First-principles data

Q: What does r2SCAN+D3(BJ) give for Al<sub>3</sub>As<sub>2</sub>B<sub>3</sub>N<sub>4</sub> [P3m1] (P = 3 GPa)?
A: The lattice parameter a is 2.928 angstrom, the c lattice constant is 19.60 angstrom, the crystal density is 3.644 g/cc, the mean distance to the closest neighbouring atom is 1.833 angstrom, the shortest As–neighbor distance in the first coordination shell is 2.033 angstrom and the longest center-to-vertex distance in the As coordination polyhedron is 2.499 angstrom.